Relaxed structures from a DFT study of interstitial Ge at the Frank partial of interstitial type in Si (Fd-3m)

They can include metastable forms and reference structures, such as a clean host or a free molecule. Learned potentials proposed many of the starting structures, and made any amorphous part.

The defect in the dipole's cell (GeSi624), relaxed in r2SCAN:
625
Lattice="20.0514 -20.3168 -0.0005 20.2121 20.3168 -0.0013 0 0 15.3992" pbc="T T T"
Si 25.353 -12.415 0.021
Si 18.645 -9.762 0.021
Si 14.15 -9.109 0.006
Si 20.891 -9.028 0.04
Si 14.151 -6.731 0.044
Si 28.099 3.383 0.04
Si 25.577 6.816 0.032
Si 18.804 9.021 0.037
Si 25.587 9.208 -0.001
Si 21.051 9.776 0.016
Si 14.332 12.392 0.019
Si 25.366 -10.077 0.058
Si 27.654 -9.561 0.103
Si 27.645 -7.186 0.115
Si 20.911 -6.681 0.08
Si 29.918 -6.634 0.125
Si 23.186 -6.02 0.099
Si 16.385 -5.878 0.068
Si 23.223 -3.653 0.135
Si 16.395 -3.504 0.118
Si 11.802 -2.802 0.122
Si 18.674 -2.732 0.127
Si 21.062 2.751 0.122
Si 23.344 3.537 0.108
Si 16.465 3.601 0.138
Si 23.349 5.921 0.061
Si 16.507 5.976 0.098
Si 9.782 6.545 0.131
Si 18.786 6.669 0.076
Si 12.049 7.12 0.117
Si 12.046 9.496 0.099
Si 14.325 10.047 0.057
Si 29.925 -4.259 0.156
Si 25.505 -2.99 0.157
Si 18.726 -0.362 0.189
Si 21.004 0.378 0.187
Si 14.177 2.889 0.166
Si 9.76 4.152 0.176
Si 25.501 -0.585 0.292
Si 14.181 0.471 0.28
Si 11.917 -0.293 0.428
Ge 29.305 1.382 0.439
Si 27.84 -0.47 0.498
Si 8.284 -1.329 1.47
Si 5.996 -1.13 1.595
Si 33.492 1.185 1.555
Si 35.746 -1.912 1.728
Si 33.616 -1.077 1.668
Si 5.938 1.13 1.652
Si 3.825 1.954 1.738
Si 37.774 1.983 1.733
Si 22.06 18.355 1.731
Si 19.91 19.162 1.75
Si 19.711 -19.145 1.75
Si 17.553 -15.992 1.841
Si 6.377 -4.748 1.842
Si 8.498 -3.62 1.842
Si 31.229 1.631 1.844
Si 22.115 16.015 1.835
Si 24.113 -16.067 1.871
Si 19.749 -15.206 1.857
Si 26.442 -13.267 1.946
Si 13.12 -13.107 1.887
Si 19.75 -12.876 1.901
Si 15.298 -12.179 1.901
Si 21.985 -12.157 1.921
Si 15.292 -9.83 1.934
Si 10.819 -9.532 1.898
Si 10.858 -7.16 1.893
Si 33.308 -4.737 1.889
Si 35.594 -4.225 1.864
Si 6.36 4.729 1.9
Si 33.383 4.902 1.88
Si 28.86 7.283 1.898
Si 22.203 9.038 1.943
Si 28.889 9.651 1.902
Si 24.427 9.907 1.922
Si 17.701 12.156 1.917
Si 24.428 12.264 1.886
Si 19.933 12.889 1.896
Si 13.246 13.25 1.942
Si 26.61 13.246 1.867
Si 19.921 15.221 1.853
Si 28.743 -10.469 2.032
Si 22.005 -9.824 1.962
Si 24.282 -9.212 1.987
Si 17.518 -8.998 1.952
Si 31.006 -7.547 2.04
Si 24.301 -6.854 2.023
Si 17.529 -6.64 1.992
Si 26.583 -6.257 2.049
Si 12.984 -6.01 1.975
Si 19.79 -5.878 2.009
Si 12.971 -3.579 2.038
Si 19.823 -3.515 2.049
Si 24.528 2.751 2.016
Si 19.905 3.53 2.043
Si 26.786 3.675 2.008
Si 31.245 3.92 1.985
Si 19.932 5.895 2.003
Si 26.737 6.106 1.971
Si 13.118 6.192 2.046
Si 22.194 6.674 1.982
Si 15.397 6.82 2.02
Si 8.696 7.473 2.042
Si 15.415 9.183 1.983
Si 17.688 9.819 1.959
Si 10.963 10.401 2.03
Si 26.616 -3.859 2.086
Si 22.112 -2.796 2.062
Si 15.236 -2.729 2.05
Si 22.149 -0.412 2.114
Si 17.583 0.423 2.121
Si 17.614 2.798 2.064
Si 10.797 3.148 2.136
Si 13.079 3.789 2.082
Si 28.934 -3.386 2.203
Si 15.314 -0.337 2.177
Si 24.422 0.344 2.168
Si 10.874 0.715 2.428
Si 28.87 -1.044 2.568
Si 8.816 -0.064 3.333
Si 5.014 -1.916 3.542
Si 30.829 0.031 3.467
Si 34.566 1.954 3.497
Si 32.522 -1.595 3.638
Si 2.856 -1.154 3.645
Si 36.732 1.182 3.632
Si 7.14 1.597 3.571
Si 20.733 -18.344 3.677
Si 36.786 -1.134 3.651
Si 2.821 1.157 3.661
Si 18.88 18.363 3.67
Si 20.824 -16.004 3.777
Si 23.043 -15.271 3.798
Si 16.483 -15.218 3.782
Si 23.075 -12.96 3.843
Si 16.44 -12.894 3.819
Si 18.651 -12.095 3.833
Si 11.96 -10.187 3.83
Si 7.568 -7.665 3.803
Si 9.707 -6.512 3.808
Si 5.17 -4.202 3.757
Si 9.723 -4.127 3.792
Si 32.245 -3.894 3.827
Si 7.446 3.876 3.821
Si 34.532 4.246 3.782
Si 29.974 6.664 3.847
Si 32.133 7.773 3.814
Si 27.74 10.294 3.828
Si 21.048 12.117 3.824
Si 23.258 12.932 3.807
Si 16.608 12.963 3.836
Si 16.624 15.281 3.788
Si 23.215 15.253 3.765
Si 18.839 16.019 3.77
Si 25.356 -12.412 3.872
Si 25.372 -10.073 3.91
Si 18.655 -9.754 3.873
Si 14.125 -9.138 3.862
Si 20.903 -9.014 3.891
Si 14.139 -6.75 3.898
Si 20.927 -6.663 3.93
Si 23.206 -5.984 3.948
Si 16.376 -5.888 3.92
Si 27.938 2.833 3.928
Si 23.358 3.529 3.944
Si 29.939 4.299 3.867
Si 23.351 5.916 3.907
Si 16.507 5.976 3.947
Si 18.786 6.669 3.924
Si 25.575 6.824 3.891
Si 18.804 9.021 3.886
Si 25.584 9.214 3.856
Si 21.051 9.775 3.865
Si 14.327 10.046 3.906
Si 14.334 12.391 3.868
Si 27.658 -9.555 3.955
Si 27.659 -7.179 3.973
Si 29.942 -6.668 4.009
Si 23.25 -3.607 3.986
Si 16.389 -3.51 3.969
Si 25.538 -2.91 4.01
Si 11.801 -2.801 3.973
Si 18.669 -2.736 3.977
Si 18.726 -0.364 4.037
Si 21.005 0.376 4.032
Si 21.069 2.75 3.965
Si 14.177 2.888 4.015
Si 16.465 3.601 3.986
Si 9.761 4.151 4.027
Si 9.783 6.544 3.982
Si 12.05 7.119 3.969
Si 12.048 9.495 3.953
Si 29.964 -4.307 4.083
Si 25.536 -0.483 4.119
Si 14.18 0.471 4.128
Si 11.916 -0.293 4.278
Si 27.812 0.245 4.253
Si 8.281 -1.328 5.322
Si 5.993 -1.129 5.445
Si 33.651 1.164 5.442
Si 31.355 1.352 5.393
Si 33.734 -1.1 5.544
Si 5.936 1.131 5.5
Si 19.706 -19.144 5.59
Si 35.835 -1.944 5.6
Si 3.824 1.954 5.587
Si 37.767 1.983 5.567
Si 22.054 18.358 5.576
Si 19.901 19.162 5.593
Si 24.114 -16.067 5.72
Si 17.567 -15.992 5.697
Si 19.76 -15.204 5.711
Si 13.086 -13.186 5.726
Si 15.27 -12.217 5.745
Si 10.855 -7.164 5.744
Si 6.374 -4.744 5.694
Si 33.332 -4.746 5.749
Si 35.62 -4.247 5.722
Si 8.496 -3.618 5.694
Si 31.188 3.67 5.711
Si 6.36 4.729 5.749
Si 33.309 4.802 5.702
Si 24.426 12.265 5.739
Si 19.933 12.888 5.744
Si 26.606 13.25 5.721
Si 19.921 15.221 5.699
Si 22.113 16.018 5.681
Si 26.443 -13.266 5.795
Si 19.758 -12.873 5.752
Si 21.992 -12.15 5.771
Si 15.278 -9.86 5.78
Si 22.014 -9.816 5.812
Si 10.81 -9.537 5.752
Si 24.289 -9.197 5.835
Si 17.507 -9.012 5.8
Si 17.524 -6.651 5.84
Si 12.98 -6.013 5.826
Si 26.732 6.061 5.81
Si 22.194 6.67 5.83
Si 28.825 7.283 5.77
Si 22.201 9.035 5.792
Si 15.417 9.182 5.833
Si 28.879 9.651 5.761
Si 17.689 9.819 5.807
Si 24.423 9.909 5.776
Si 17.701 12.156 5.764
Si 13.257 13.243 5.799
Si 28.746 -10.468 5.882
Si 31.019 -7.561 5.913
Si 24.311 -6.834 5.869
Si 26.593 -6.225 5.893
Si 19.786 -5.882 5.857
Si 26.627 -3.817 5.927
Si 12.969 -3.581 5.888
Si 19.82 -3.519 5.897
Si 22.108 -2.793 5.912
Si 15.233 -2.731 5.9
Si 24.492 2.746 5.888
Si 17.615 2.798 5.912
Si 19.907 3.528 5.889
Si 26.753 3.604 5.854
Si 13.081 3.786 5.931
Si 19.931 5.893 5.852
Si 13.12 6.187 5.895
Si 15.398 6.818 5.869
Si 8.697 7.474 5.892
Si 10.969 10.391 5.892
Si 28.908 -3.195 5.981
Si 22.139 -0.415 5.966
Si 15.312 -0.338 6.025
Si 24.407 0.345 6.013
Si 17.58 0.422 5.968
Si 10.798 3.147 5.986
Si 28.82 -0.745 6.27
Si 10.875 0.715 6.279
Si 8.814 -0.061 7.183
Si 30.841 0.07 7.227
Si 5.006 -1.911 7.391
Si 7.135 1.596 7.422
Si 34.637 1.95 7.391
Si 20.728 -18.343 7.522
Si 32.522 -1.584 7.455
Si 2.846 -1.154 7.496
Si 36.827 -1.138 7.524
Si 2.816 1.157 7.508
Si 36.789 1.176 7.497
Si 18.911 18.357 7.536
Si 20.832 -16.003 7.628
Si 23.049 -15.269 7.649
Si 16.468 -15.22 7.622
Si 5.166 -4.197 7.607
Si 9.722 -4.128 7.642
Si 34.512 4.242 7.613
Si 16.638 15.27 7.648
Si 23.211 15.259 7.613
Si 18.851 16.014 7.625
Si 23.08 -12.957 7.692
Si 16.435 -12.898 7.663
Si 25.36 -12.406 7.72
Si 18.648 -12.096 7.678
Si 11.959 -10.209 7.672
Si 18.653 -9.756 7.72
Si 14.121 -9.15 7.707
Si 20.901 -9.014 7.739
Si 7.564 -7.665 7.655
Si 14.137 -6.759 7.745
Si 9.704 -6.514 7.658
Si 32.246 -3.879 7.666
Si 7.444 3.875 7.671
Si 29.969 4.192 7.653
Si 29.991 6.587 7.659
Si 25.574 6.795 7.735
Si 32.126 7.744 7.651
Si 18.803 9.02 7.735
Si 25.583 9.195 7.7
Si 21.05 9.774 7.714
Si 27.731 10.293 7.681
Si 21.046 12.117 7.673
Si 14.342 12.387 7.722
Si 23.252 12.94 7.654
Si 16.616 12.955 7.691
Si 25.376 -10.065 7.757
Si 27.662 -9.544 7.8
Si 27.659 -7.163 7.814
Si 20.926 -6.663 7.777
Si 29.925 -6.592 7.827
Si 23.205 -5.982 7.796
Si 16.372 -5.893 7.767
Si 23.247 -3.605 7.834
Si 16.387 -3.515 7.817
Si 11.8 -2.801 7.823
Si 18.665 -2.739 7.825
Si 21.054 2.749 7.822
Si 27.908 2.826 7.803
Si 23.334 3.53 7.809
Si 16.47 3.599 7.837
Si 23.342 5.914 7.762
Si 16.508 5.975 7.797
Si 9.783 6.541 7.831
Si 18.787 6.668 7.775
Si 12.053 7.107 7.819
Si 12.054 9.477 7.803
Si 14.33 10.042 7.759
Si 29.939 -4.192 7.87
Si 25.533 -2.901 7.858
Si 18.716 -0.366 7.885
Si 20.99 0.375 7.88
Si 14.18 2.888 7.866
Si 9.759 4.149 7.876
Si 25.521 -0.475 7.968
Si 14.182 0.471 7.979
Si 11.917 -0.293 8.128
Si 27.78 0.289 8.109
Si 8.278 -1.326 9.169
Si 31.37 1.378 9.158
Si 5.989 -1.128 9.295
Si 33.657 1.158 9.295
Si 35.817 -1.943 9.446
Si 33.708 -1.106 9.389
Si 5.93 1.131 9.352
Si 3.815 1.953 9.438
Si 37.796 1.984 9.433
Si 22.062 18.356 9.438
Si 19.727 -19.145 9.45
Si 17.563 -15.991 9.537
Si 6.371 -4.739 9.543
Si 8.494 -3.615 9.542
Si 33.312 4.804 9.545
Si 22.117 16.016 9.537
Si 19.912 19.161 9.461
Si 24.114 -16.069 9.571
Si 19.757 -15.204 9.554
Si 26.442 -13.267 9.643
Si 13.087 -13.187 9.569
Si 19.757 -12.873 9.597
Si 15.27 -12.218 9.589
Si 21.991 -12.152 9.618
Si 15.277 -9.862 9.627
Si 10.812 -9.548 9.593
Si 17.506 -9.014 9.647
Si 10.856 -7.171 9.588
Si 33.325 -4.74 9.595
Si 35.617 -4.247 9.567
Si 31.195 3.675 9.551
Si 6.359 4.728 9.599
Si 28.844 7.241 9.591
Si 22.199 9.037 9.643
Si 28.888 9.622 9.592
Si 24.418 9.915 9.613
Si 17.705 12.152 9.62
Si 24.422 12.27 9.58
Si 19.936 12.886 9.597
Si 13.252 13.247 9.643
Si 26.601 13.257 9.568
Si 19.926 15.218 9.555
Si 28.744 -10.469 9.726
Si 22.011 -9.817 9.659
Si 24.287 -9.199 9.682
Si 31.012 -7.555 9.717
Si 24.307 -6.837 9.716
Si 17.521 -6.653 9.687
Si 26.589 -6.229 9.74
Si 12.981 -6.017 9.672
Si 19.783 -5.886 9.704
Si 12.97 -3.584 9.736
Si 19.814 -3.522 9.745
Si 15.234 -2.732 9.75
Si 24.485 2.742 9.744
Si 19.908 3.528 9.749
Si 26.746 3.605 9.724
Si 19.93 5.894 9.705
Si 26.732 6.058 9.665
Si 13.12 6.186 9.748
Si 22.191 6.671 9.684
Si 15.399 6.817 9.72
Si 8.696 7.472 9.739
Si 15.418 9.181 9.685
Si 17.69 9.816 9.66
Si 10.965 10.395 9.719
Si 26.622 -3.822 9.77
Si 28.901 -3.186 9.82
Si 22.1 -2.798 9.76
Si 22.119 -0.419 9.812
Si 17.584 0.421 9.823
Si 17.615 2.797 9.767
Si 10.798 3.147 9.835
Si 13.081 3.785 9.783
Si 15.315 -0.339 9.877
Si 24.376 0.34 9.857
Si 28.801 -0.731 10.11
Si 10.874 0.715 10.128
Si 8.814 -0.062 11.032
Si 30.837 0.111 10.996
Si 5.013 -1.912 11.245
Si 34.638 1.955 11.24
Si 32.485 -1.576 11.3
Si 36.786 1.176 11.347
Si 7.136 1.597 11.27
Si 20.728 -18.344 11.387
Si 2.856 -1.153 11.352
Si 36.798 -1.139 11.378
Si 2.817 1.158 11.367
Si 18.889 18.358 11.39
Si 20.822 -16.004 11.478
Si 23.041 -15.273 11.498
Si 16.476 -15.218 11.466
Si 23.073 -12.963 11.541
Si 16.439 -12.896 11.507
Si 18.649 -12.097 11.525
Si 11.961 -10.203 11.517
Si 7.568 -7.665 11.492
Si 9.706 -6.511 11.5
Si 5.168 -4.198 11.46
Si 9.723 -4.126 11.487
Si 32.234 -3.88 11.511
Si 7.445 3.876 11.521
Si 29.983 4.197 11.503
Si 34.524 4.248 11.454
Si 30 6.593 11.503
Si 32.134 7.751 11.494
Si 25.58 9.223 11.537
Si 27.74 10.293 11.509
Si 21.048 12.117 11.526
Si 23.257 12.933 11.507
Si 16.611 12.958 11.541
Si 16.633 15.273 11.497
Si 23.215 15.253 11.467
Si 18.846 16.014 11.475
Si 25.354 -12.415 11.568
Si 25.367 -10.077 11.604
Si 18.651 -9.758 11.567
Si 27.653 -9.56 11.646
Si 14.124 -9.146 11.554
Si 20.898 -9.02 11.587
Si 14.139 -6.756 11.593
Si 20.918 -6.67 11.625
Si 29.925 -6.655 11.643
Si 23.195 -5.996 11.644
Si 16.375 -5.892 11.617
Si 23.348 5.919 11.614
Si 16.507 5.975 11.649
Si 18.786 6.669 11.627
Si 25.567 6.839 11.566
Si 18.804 9.021 11.589
Si 12.047 9.496 11.648
Si 21.05 9.775 11.566
Si 14.326 10.045 11.607
Si 14.335 12.39 11.57
Si 27.646 -7.187 11.657
Si 29.941 -4.29 11.655
Si 23.234 -3.62 11.681
Si 16.389 -3.513 11.667
Si 25.517 -2.934 11.705
Si 11.801 -2.8 11.67
Si 18.669 -2.737 11.676
Si 18.727 -0.365 11.742
Si 21.007 0.375 11.744
Si 21.068 2.75 11.68
Si 27.921 2.817 11.657
Si 14.178 2.887 11.717
Si 23.355 3.531 11.674
Si 16.466 3.6 11.688
Si 9.76 4.151 11.726
Si 9.782 6.544 11.68
Si 12.049 7.119 11.667
Si 25.476 -0.506 11.8
Si 14.181 0.471 11.829
Si 27.709 0.233 11.944
Si 11.917 -0.292 11.976
Si 31.372 1.411 12.94
Si 8.285 -1.328 13.02
Si 5.997 -1.128 13.146
Si 33.647 1.162 13.133
Si 33.655 -1.101 13.25
Si 5.938 1.131 13.203
Si 19.706 -19.144 13.309
Si 35.776 -1.934 13.303
Si 3.825 1.954 13.29
Si 37.766 1.982 13.297
Si 22.058 18.356 13.285
Si 19.906 19.162 13.308
Si 24.113 -16.066 13.421
Si 17.55 -15.992 13.392
Si 19.746 -15.21 13.407
Si 13.104 -13.165 13.411
Si 19.745 -12.881 13.449
Si 15.284 -12.207 13.435
Si 10.817 -9.53 13.438
Si 10.856 -7.159 13.434
Si 6.377 -4.747 13.392
Si 33.317 -4.738 13.439
Si 35.608 -4.242 13.416
Si 8.498 -3.62 13.391
Si 31.224 3.713 13.407
Si 6.359 4.729 13.449
Si 33.335 4.825 13.382
Si 28.863 7.282 13.431
Si 28.889 9.649 13.431
Si 24.428 12.264 13.435
Si 19.934 12.888 13.447
Si 26.61 13.246 13.416
Si 19.922 15.22 13.406
Si 22.115 16.015 13.386
Si 26.441 -13.266 13.494
Si 21.979 -12.166 13.469
Si 15.284 -9.851 13.475
Si 21.995 -9.836 13.51
Si 24.268 -9.23 13.532
Si 17.512 -9.009 13.495
Si 17.526 -6.648 13.537
Si 12.984 -6.01 13.52
Si 26.771 3.714 13.517
Si 26.729 6.129 13.486
Si 22.193 6.675 13.533
Si 22.202 9.039 13.493
Si 15.415 9.183 13.534
Si 17.688 9.82 13.51
Si 24.426 9.908 13.469
Si 17.701 12.157 13.471
Si 13.246 13.248 13.492
Si 28.742 -10.468 13.578
Si 31.004 -7.541 13.578
Si 24.275 -6.879 13.565
Si 26.549 -6.295 13.588
Si 19.788 -5.883 13.555
Si 26.571 -3.916 13.611
Si 12.971 -3.579 13.585
Si 19.821 -3.517 13.597
Si 28.864 -3.42 13.586
Si 22.111 -2.798 13.614
Si 15.235 -2.73 13.599
Si 17.613 2.798 13.615
Si 24.531 2.753 13.611
Si 19.904 3.53 13.595
Si 13.079 3.789 13.631
Si 19.931 5.894 13.554
Si 13.118 6.192 13.595
Si 15.397 6.82 13.57
Si 8.696 7.474 13.59
Si 10.961 10.405 13.576
Si 22.155 -0.414 13.678
Si 15.313 -0.338 13.726
Si 24.435 0.337 13.732
Si 17.582 0.423 13.672
Si 10.797 3.148 13.685
Si 28.698 -1.084 13.767
Si 10.876 0.715 13.978
Si 30.638 -0.101 14.484
Si 8.818 -0.063 14.883
Si 5.015 -1.916 15.092
Si 7.141 1.597 15.121
Si 34.576 1.963 15.097
Si 20.732 -18.344 15.232
Si 32.397 -1.566 15.153
Si 2.857 -1.155 15.198
Si 36.793 -1.133 15.218
Si 2.82 1.156 15.214
Si 36.737 1.181 15.209
Si 18.884 18.362 15.235
Si 20.823 -16.004 15.327
Si 23.041 -15.273 15.349
Si 16.46 -15.218 15.323
Si 7.571 -7.672 15.347
Si 5.171 -4.202 15.307
Si 9.725 -4.13 15.34
Si 34.498 4.258 15.317
Si 32.211 7.856 15.346
Si 16.623 15.281 15.349
Si 23.215 15.253 15.315
Si 18.839 16.018 15.324
Si 23.072 -12.962 15.392
Si 16.43 -12.895 15.364
Si 18.642 -12.101 15.378
Si 11.993 -10.13 15.367
Si 9.709 -6.516 15.354
Si 32.22 -3.882 15.354
Si 7.445 3.877 15.371
Si 30.162 4.491 15.379
Si 30.092 6.799 15.355
Si 27.745 10.284 15.367
Si 21.048 12.118 15.375
Si 23.258 12.933 15.356
Si 16.607 12.964 15.392
